DFT results

compound & space group & functional & shear modulus [GPa] & Young's modulus [GPa] & Poisson ratio & density [g/cm³] & hydrostatic bulk modulus [GPa] & universal anisotropy index & observed \\
\hline
Ag₂BaGeSeS₃ & P1 & r²SCAN+rVV10 & 18.4 & 48.7 & 0.32 & 5.18 & 41.8 & 0.62 & - \\
V₂Ga₂Al₇ intermetallic & C2/m & r²SCAN & 59.7 & 150 & 0.26 & 4.19 & 103 & 0.26 & - \\
CuPt-ordered InGaP2 & R3m & r²SCAN & 42.8 & 108 & 0.26 & 4.45 & 75.4 & 0.51 & - \\
strontium magnesium gold germanide Sr₂MgAu₃Ge₄ & P-4m2 & r²SCAN & 28.1 & 74.8 & 0.33 & 8.26 & 72.4 & 0.19 & - \\
Pr₂(C₂O₄)(HPO₃)₂·4H₂O & P-1 & r²SCAN & 18.9 & 48.6 & 0.29 & 2.94 & 30.4 & 2.8 & - \\
Ba₃Cu₂Sn₄ intermetallic & C2/m & r²SCAN & 24.8 & 62.3 & 0.26 & 5.85 & 41.3 & 0.14 & - \\
ZrBa₂Se₂S₂ & I4/mmm & r²SCAN+rVV10 & 30.4 & 77.8 & 0.28 & 4.82 & 58.3 & 0.74 & - \\
Ba₂Mg₁₂Sn₇ intermetallic & P-3 & r²SCAN & 32.3 & 77.5 & 0.20 & 4.17 & 43.1 & 0.07 & - \\
bismuth niobium selenide BiNbSe & C2/m & r²SCAN & 34.7 & 88.0 & 0.27 & 8.76 & 61.9 & 0.27 & - \\
Sc₂IrPtAl₄ intermetallic & Amm2 & r²SCAN & 58.7 & 152 & 0.29 & 7.03 & 122 & 0.65 & - \\
calcium gold germanide Ca₂Au₆Ge₃ & P-62m & r²SCAN & 17.4 & 48.8 & 0.40 & 10.8 & 81.2 & 1.4 & - \\
C₁₂H₁₄N₂O₃ & P-1 & r²SCAN+rVV10 & 4.7 & 12.7 & 0.35 & 1.49 & 12.9 & 3.7 & - \\
Ti6Ge2Sb & P-62m & r²SCAN & 63.6 & 164 & 0.29 & 5.95 & 131 & 0.22 & - \\
Ho4CoCd & F-43m & r²SCAN & 26.9 & 70.7 & 0.31 & 9.46 & 62.4 & 0.00 & - \\
CsCl-type AlPd & - & r²SCAN & 60.1 & 161 & 0.34 & 7.80 & 172 & 1.6 & density = 7.812 g/cm³ (cubic, phase stable above 1128 K, X-ray) \\
Ti₂PdZn₈ intermetallic & C2/m & r²SCAN & 42.9 & 114 & 0.33 & 7.56 & 113 & 2.1 & - \\
Gd₆Co₂Al intermetallic & Immm & r²SCAN & 24.3 & 62.4 & 0.28 & 7.80 & 47.2 & 0.29 & - \\
yttrium scandium selenide YSc₆Se₈ & Fm-3m & r²SCAN & 49.7 & 122 & 0.23 & 5.03 & 75.6 & 0.56 & - \\
Ag₂AsTeS₄ & P1 & r²SCAN+rVV10 & 8.5 & 23.3 & 0.36 & 4.58 & 26.8 & 3.2 & - \\
Ba₂CaBi₂ intermetallic & Ibam & r²SCAN+rVV10 & 11.5 & 30.3 & 0.32 & 5.62 & 26.8 & 1.1 & - \\
Bi₂Ca₂O₂S₃ & C2/m & r²SCAN & 23.9 & 62.1 & 0.30 & 5.30 & 42.1 & 3.6 & - \\
Ti2Rh2Cu2InAl & P-4m2 & r²SCAN & 49.3 & 135 & 0.37 & 8.12 & 168 & 1.8 & - \\
tantalum nickel phosphide Ta₂NiP & Amm2 & r²SCAN & 114 & 297 & 0.30 & 13.2 & 246 & 0.39 & - \\
yttrium scandium copper arsenide YScCu₂As₄ & P4mm & r²SCAN & 51.3 & 131 & 0.28 & 6.53 & 98.3 & 0.11 & - \\